First-principles data

Crystal	Space group	Case	Theory	Areal density of broken bonds [per nm²]	Elastic stiffness C′_33 (x′_3 along the plane normal) [GPa]
cubic BeSe	No. 216	cleavage along the (110) plane, both surfaces Be–Se terminated, initial interplanar distance 1.83 Å at the cleavage plane	DFT (r2SCAN)	10.6	164